Computed values

When Au (111) (Fm-3m) on top of LaP (100) (Fm-3m), fit 2 is calculated with r²SCAN+rVV10, the closest atomic contact across the interface is 2.45 Å and the dipole-induced potential shift at the interface is 1.70 eV.